Calculated properties

adsorbate-free Ni(111) surface, ordered monolayer of the sulfonic acid C8H18O3S (R-SO3H → RSO3* + ½ H2, R = octyl), 3.21 molecules/nm², 1 per cell by rev-vdW-DF2 (remark: not checked against measurements; uncertain by about 0.2 μB) -> change in slab spin moment due to the molecular overlayer (ferromagnetic state) 0.2 μB per molecule
GaSb in F-43m, Ga vacancy at the Ga core of the 90° Shockley partial, Burgers vector 1/6⟨112⟩, line along ⟨110⟩, glide plane (111), core structure: glide set, with the double-period reconstruction, one defect per 17.3 Å of line by r2SCAN meta-GGA -> distance of the lowest-energy site from the dislocation core centre, charge state +1 0.9 angstrom, ΔV/V (Voronoi) of its most favorable site in the clean core (q = +1) -4.4 %
gaseous La(NH2)(NEtMe)2⁻, doublet, anion of: amidobis(ethylmethylamido)lanthanum by ωB97X-D3(BJ) -> lowest Hirshfeld spin population on one ethylmethylamido ligand 0.04, highest Hirshfeld spin population on one ethylmethylamido ligand 0.06
zinc blende InAs, In-site Mo (MoIn), charge state +1, 2 unpaired electrons, free-carrier scattering neglected, defect concentration 1 × 10²⁰ cm⁻³ by PBEsol (partly with r2SCAN force constants) + T-matrix and Boltzmann transport (remark: the same calculation in r2SCAN missed its lab check on dopants that give free carriers; the defect's scattering is probably a little low; leaves out scattering by the defect's spin or reorientation; the host's gap nearly or wholly closes in this functional) -> lattice thermal conductivity reduction at 300 K 30 %, 300 K thermal resistivity rise due to defects 20 m K/kW
aqueous cleavage of the Ge-Ge bond of Ge(OGeH3)(GeH3)2-GeH3 (a cluster model of germanium under its native oxide) by HF, 1 M etchant, +3 explicit H2O, direct reaction, no adduct formed by PBE0-D3(BJ)/SMD//B3LYP-D4 (remark: this method missed its lab check) -> ΔG of the reactant complex vs. separated reactants (25 °C) 13.1 kJ/mol, ΔG(TS1) vs. separated reactants (Ge-F forms, Ge-Ge breaks, H transfer, 25 °C) 142.5 kJ/mol, free energy at 25 °C of the bond-cleaved intermediate with a new group on the centre, relative to the isolated reactants 126.3 kJ/mol, ΔG_PC relative to isolated reactants (T = 25 °C) 21.8 kJ/mol
a Ga vacancy near the interface of Al2O3 on Ga-terminated GaAs(001), 0.8 Å into the GaAs from interface 1, the upper cation-terminated (001) face of GaAs against Al2O3, at a site bonded to 2 As + 2 O by HSE06 hybrid DFT (remark: one site in one model; one charge is only metastable; this method missed its lab check; includes rebonding) -> vertical trap level above E_V of GaAs, charge state -2 → -3 1.68 eV, relaxation energy after the vertical transition from charge -2 to -3 0.40 eV, vertical trap level above E_V of GaAs, charge state -3 → -2 0.90 eV, relaxation energy after the vertical transition from charge -3 to -2 0.38 eV, ΔQ = (Σ m_i ΔR_i²)^½ between charge states -2 and -3 4.3 amu^½ Å
amorphous SiO_x network with stoichiometry x = 1.75 (represented by Si40O70), reaction Si-Si + HCl → Si-Cl + H-Si of one molecule with one Si-Si bond, at a 2.34 Å bond chosen as representative, where the Si under attack is bound to 3 O and 1 Si and the departing Si to 3 O and 1 Si, the latter's back bonds at 102°, 115° and 120° to the bond by r2SCAN+rVV10 (remark: the glass is a bond-switching model; the highest of 2 saddles) -> calculated band gap E_g at Γ for the transition structure 4.64 eV
ZnTe (F-43m) with N on 1.56% of the Te sites (2.8×10²⁰ cm⁻³), periodic array of neutral dopants, at the undoped r2SCAN+rVV10 lattice, no spin-orbit coupling by LAK on r2SCAN geometries (remark: the same calculation in HSE06 missed its lab check) -> calculated hole-induced band gap change in the pristine host (jellium model, equal carrier density) 0.001 eV, optical gap widening in a charged cell of the undoped host with as many holes and a uniform negative background 0.193 eV, hole effective mass from the plasma frequency (undoped host in jellium, same p) 0.518 mₑ, unscreened plasma energy E_p of the host crystal with the same hole density compensated by jellium instead of dopant ions 0.860 eV
gaseous Ru(CH3S)Cp by ωB97X-D3(BJ) -> dipole moment 2.56 D
amorphous GeSe2, reaction Ge-Se + H2O → Ge-OH + H-Se of one molecule with one Ge-Se bond, at one 2.34 Å bond picked for a low transition state, with the attacked Ge bonded to 4 Se, and the leaving Se to 2 Ge at an angle of 103° to the bond by PBE0-D3(BJ) on r2SCAN+rVV10 geometries (remark: not checked against measurements; a learned potential made the glass) -> pre-reaction complex (PRC) formation energy from the free gas molecule and the empty glass host 0.10 eV
β-Si3N4, Si-site Pb (PbSi), uncharged defects, concentration 1×10^20 cm^-3 by PBEsol (partly with r2SCAN force constants) + T-matrix and Boltzmann transport (remark: the same calculation in r2SCAN missed its lab check; this method makes the pure crystal's conductivity far too high) -> average phonon-defect scattering rate at 2 THz due to force-constant changes only 1.3 ns⁻¹, average phonon-defect scattering rate at 3 THz due to force-constant changes only 14 ns⁻¹, average phonon-defect scattering rate at 4 THz due to force-constant changes only 31 ns⁻¹, average phonon-defect scattering rate at 6 THz due to force-constant changes only 200 ns⁻¹, average phonon-defect scattering rate at 8 THz due to force-constant changes only 160 ns⁻¹, average phonon-defect scattering rate at 12 THz due to force-constant changes only 100 ns⁻¹
4H-SiC in P63mc, Cl on C's site next to Ti on Si's site, 4H polytype, charge +2, spin 1/2, on the quasi-cubic site of C and the quasi-cubic site of Si, about Cs symmetry by PBEsol on HSE06 geometries -> N↑ − N↓ summed over all C atoms 0.17 electrons, N↑ − N↓ summed over all Cl atoms 0.04 electrons, N↑ − N↓ summed over all Si atoms 0.23 electrons, N↑ − N↓ summed over all Ti atoms 0.55 electrons
wet-etch step in which aqueous OH⁻ breaks the Si-O bond of the SiO2 cluster model Si(OSiH3)F2-OSiH3, etchant 1 mol dm⁻³, 1 additional explicit solvent water, associative mechanism by ωB97M-V/SMD//B3LYP-D4 (remark: this method missed its lab check; with so few waters the separated reactants lie too high, so the etchant seems too reactive) -> electronic energy change on forming the reactant complex from the isolated reactants -31.4 kJ/mol, ΔE_el(separated reactants → TS1, Si–O formation + H transfer) -31.8 kJ/mol, electronic energy of the intermediate (IM, adduct) relative to the separated-reactant asymptote -149.7 kJ/mol, relative electronic energy of transition state 2 (Si-O scission and H transfer, separated reactants as zero) -83.9 kJ/mol, electronic energy of the post-reaction complex with respect to the separated reactants -144.8 kJ/mol
TiSi2 in Cmcm, La on Si's site, the lowest of the inequivalent sites by PBEsol on r2SCAN geometries (remark: not checked against measurements) -> defect formation energy of dissolved La, chemical potentials fixed by bulk La and bulk Si 3.86 eV
anatase TiO2, Ti-site Mg (MgTi), total spin moment of 1 μB in the -1 charge state and 0 μB in the -2 charge state by DD-r2SCAN (remark: one charge is never the lowest (negative U); such values missed their lab check) -> ħΩ (charge -1, -1/-2 configuration coordinate) 39 meV, reorganisation energy λ for q = -2, starting at the q = -1 equilibrium geometry 1.59 eV, Huang–Rhys factor in charge state -2, starting from the geometry of charge state -1 33, ħΩ (charge -2, -1/-2 configuration coordinate) 45 meV, free-to-bound emission linewidth at 0 K (electron capture in charge state -1) 0.64 eV
pristine NiSi(010) in the Pnma setting with b as the smallest lattice parameter, surface Si atom (bonded to 4 Ni and Si, and to Co of the adsorbate; 0.1 Å above the adsorbate-free surface's top heavy atom; one of 2 alike) beside intact adsorbed CoCp2, areal coverage of 0.89 per square nanometer by RPBE ΔSCF on r2SCAN+rVV10 geometries (remark: its lab check passed, but had no case like this; the thin slab distorts; the surface is metastable, as it has a lower form; partly dissociated, with a bond stretched by over 18%; a bond of the surface opens) -> Si 2p3/2 core-level binding energy relative to E_F (calibrated against one experimental peak) 99.18 eV, binding energy offset of the silicon 2p3/2 photoemission peak from the substrate's own peak -0.49 eV
Si(110), with one H on each top Si atom, etch step (*Si)Si(OH)3 + H2O(g) + NH3(g) → *SiH + NH3(g) + Si(OH)4(g) (H2O breaking the last Si-Si back bond, with NH3 as the proton's relay; once the site has reacted with 2 H2O), 1.25 nm² cell by HSE06-D3(BJ)//r2SCAN+rVV10 (remark: its k-points omit Γ, so the gap may be too wide; may include the relief of strain in an etched pit) -> calculated thin-slab band gap including surface states after the reaction step and removal of any gaseous product 2.55 eV, slab HOMO energy vs. vacuum after reaction, with any gas-phase product removed -5.59 eV, lowest unoccupied orbital energy ε_LUMO of the slab relative to E_vac (post-step, any volatile product removed) -3.03 eV
α-cristobalite SiO2 (101) with silanol number α_OH = 4.9 nm⁻² (single silanols), C atom (in a molecule with no bond to the surface; bonded to 4 C) of intact adsorbed dicobalt hexacarbonyl tert-butylacetylene, areal coverage of 0.61 per square nanometer by r2SCAN ΔSCF on r2SCAN+rVV10 geometries (remark: its lab check passed, but had no case like this) -> C 1s binding energy (referenced to the vacuum level of the adsorbate-free surface, calibrated to one measured line) 290.73 eV
cleavage of the Si–O bond in Si(OH)F2-OH by aqueous HF2⁻, 3 additional explicit water molecules, 1 M etchant, associative mechanism by ωB97M-V/C-PCM//B3LYP-D4 (remark: this method missed its lab check) -> Gibbs free energy barrier at 25 °C (largest rise from the reactants or any preceding minimum) 28.1 kJ/mol, log10(k_Eyring/s⁻¹) per bond at 25 °C with 1 mol/L etchant 7.9
zinc blende InP in F-43m, Cd-P pair (CdIn–PIn), charge state -1 by r2SCAN meta-GGA (remark: such values missed their lab check, which had only other elements; one k-point can split like atoms by about 0.3 eV) -> initial-state shift in P 2p core-electron binding energy (ΔCEBE) from its perfect-crystal value, for a single atom 1.2 Å from the defect center 0.14 eV, initial-state shift in P 2p core-electron binding energy (ΔCEBE) from its perfect-crystal value, for a single atom 1.7 Å from the defect center 1.21 eV, initial-state shift in P 2p core-electron binding energy (ΔCEBE) from its perfect-crystal value, for a single atom 2.6 Å from the defect center 0.36 eV, initial-state shift in P 2p core-electron binding energy (ΔCEBE) from its perfect-crystal value, for a single atom 3.0 Å from the defect center -0.82 eV, initial-state shift in In 3d core-electron binding energy (ΔCEBE) from its perfect-crystal value, for a single atom 3.3 Å from the defect center -0.24 eV, initial-state shift in P 2p core-electron binding energy (ΔCEBE) from its perfect-crystal value, for a single atom 3.5 Å from the defect center 0.41 eV
wurtzite AlN with Ca on 16.7% of the cation sites and Ti on 16.7% of the cation sites, (0001) film at -1% biaxial strain, one quasi-random Al32Ca8Ti8N48 cell, lowest unconstrained path found for polarization reversal in 48 formula units by DFT-LDA (remark: not checked against measurements) -> energy barrier to polarisation reversal, ΔE_b 60.9 meV per formula unit
NO* on Al/Cu-terminated θ-CuAl2(101) by optB88-vdW//rev-vdW-DF2 (remark: the same calculation in rev-vdW-DF2 missed its lab check) -> adsorption energy E_ads (negative = bound) -3.24 eV, ΔE_form with NH3, H2O and H2 gases as the energy reference 0.85 eV
a-InGaZnO (In:Ga:Zn = 2:3:1), O atom (bonded to 2 In and 1 Ga; 2.67 Å from the defect) at interstitial H (charge -1; as H on metal; nearest metals In at 2.0 Å, In at 2.0 Å, Ga at 2.6 Å, Zn at 3.2 Å and In at 3.3 Å) by r2SCAN meta-GGA (remark: not checked against measurements; a learned potential made the glass; usually not the lowest form at this charge; without the cell's charged background, about 0.2 eV higher per unit of positive charge; with the core hole its sign may differ) -> O 1s BE shift (initial state only) vs. mean O BE of the defect-free film -0.16 eV, ΔE_B(O 1s, initial state) with respect to the same site in the defect-free cell -0.10 eV
non-crystalline HfO2 carrying 6.7 fluorine atoms per nm² of surface, surface Hf atom (bonded to 3 O and 3 F, and to N of the adsorbate; 2.6 Å below the adsorbate-free surface's top heavy atom) beside intact adsorbed HfCp(NMe2)3, areal coverage of 0.84 per square nanometer by PBEsol ΔSCF on r2SCAN+rVV10 geometries (remark: its lab check passed, but had no case like this; one small patch, and a learned potential made the glass; the surface is metastable, as it has a lower form; its calibration, in a metal, may not carry over; less sure for a transition metal in a compound) -> Hf 4f7/2 binding energy (referenced to the vacuum level of the adsorbate-free surface, calibrated to one measured line) 22.15 eV